Simulation summary

1. pristine CoSi2(111) terminated by a complete Si–Co–Si triple layer, surface Co atom (bonded to 7 Si, and to 2 C of the adsorbate; 0.6 Å below the adsorbate-free surface's top heavy atom) beside intact adsorbed C2H2, areal coverage of 0.91 per square nanometer: r²SCAN on r²SCAN+rVV10 geometries Bader charge of Co (ground state) -0.75 e, Bader charge of Co (with the core hole, counting its charge) -0.55 e